Crystal & Space group & Functional & Voigt–Reuss–Hill shear modulus [GPa] & Polycrystalline Young's modulus (Hill) [GPa] & Poisson's ratio (Hill) & Theoretical Vickers hardness (H$_{v}$, empirical model) [GPa] \\
\hline
SnGeSi$_{10}$ & Cm, monoclinic & GFN1-xTB (tight binding) & 39.28 & 101.4 & 0.291 & 5.931 \\